## trigonal KSrRhF₆ (space group P312), ε_biax = +1% in the (112̄0) plane
LDA results
average volume per atom: 16 Å3/atom

## hexagonal KInGe (space group P6̄m2)
r²SCAN results
average volume per atom: 33 Å3/atom

## orthorhombic SrPd₂Pt₂Ag (space group Imm2)
PET-OMAD-S (machine-learned potential) results
average volume per atom: 18 Å3/atom

## rhombohedral ordered Cd₀.₂₅Zn₀.₇₅Se₀.₅Te₀.₅ (space group R3m), uniaxial strain ε = +1.5% along [112̄0]
r²SCAN results
average volume per atom: 27 Å3/atom

## trigonal Sc₂CH₂ (space group P3̄m1)
PET-OMat-S (machine-learned potential) results
average volume per atom: 11 Å3/atom

## ZnV2Ga4 (space group I4/mmm)
r²SCAN results
average volume per atom: 15 Å3/atom

## hexagonal MoRu₂ (space group P6₃/mmc)
GGA-PBEsol results
average volume per atom: 14 Å3/atom

## tetragonal Ta₂CrIr (space group P4/mmm), ε_biax = -3.6% in the (001) plane
LAK results
average volume per atom: 15 Å3/atom

## VIrCo (space group P63/mmc), -0.75% biaxial strain in the (0001) plane
HSE results
average volume per atom: 12 Å3/atom

## trigonal LaPtBiO₆ (space group P312)
vdW-DF-cx results
average volume per atom: 15 Å3/atom

## Sc4AuZn3 (space group P4/mmm)
HSEsol results
average volume per atom: 18 Å3/atom

## triclinic ordered GeS₁.₅Se₀.₅ (space group P1)
rVV10 results
remark: doubtful: it relaxed to a cell whose proportions differ from the given one's by over 8%
average volume per atom: 27 Å3/atom